Calculated properties

According to PBEsol ΔSCF on r2SCAN+rVV10 geometries, a surface Si atom (bonded to 3 Si, and to C of the adsorbate; 0.3 Å below the adsorbate-free surface's top heavy atom) beside reacted Si(OEt)4 (split into C6H15O3Si (on Si) and C2H5O (on Si)) on bare (100)-oriented silicon surface with asymmetric dimers in a primitive (2×2) pattern (surface concentration Γ = 0.85 nm⁻²) (remark: its lab check passed, but had no case like this; other products may be lower) has a Si 2p3/2 core-electron binding energy (CEBE) from the adsorbate-free substrate's vacuum level on a scale anchored to one measured line of 104.69 eV and a Si 2p3/2 core-level shift with respect to the substrate line of 0.35 eV.